Simulation summary

Q: What does r2SCAN+rVV10 with HSE06 band edges give for S on F's site in VOF3 [P21/c] (site 4e at 0.15 0.64 0.05)?
A: The zero-phonon line for hole capture in charge state -1 is 4.95 eV, the relaxation energy E_rel (hole capture, initial charge -1) is 1.06 eV, the mean energy of the phonons coupled to hole capture by a centre of charge -1 is 44 meV, the classical barrier for nonradiative hole capture in charge state -1 is 3.56 eV, the luminescence band maximum for radiative capture of a hole by the defect with charge -1 is 3.89 eV and the free-to-bound emission linewidth at 300 K (hole capture in charge state -1) is 0.61 eV.

Q: What does r2SCAN with HSE06 band edges give for the Va_F defect in F6 Rh1 Sc1 [R-3]?
A: The no-phonon line energy for electron trapping by the defect in charge state +1 is 2.69 eV, the lattice reorganization energy λ (e⁻ capture, initial q = +1) is 1.26 eV, the average phonon energy ⟨ħω⟩ for electron trapping at a defect of charge +1 is 62 meV, the lower bound on the electron–phonon coupling strength (Huang–Rhys S) for electron capture at defect charge +1 is 20.4, the classical barrier height E_b for radiationless electron capture at defect charge +1 is 0.41 eV and the photoluminescence peak energy for radiative recombination of a conduction-band electron with the defect in charge state +1 is 1.43 eV.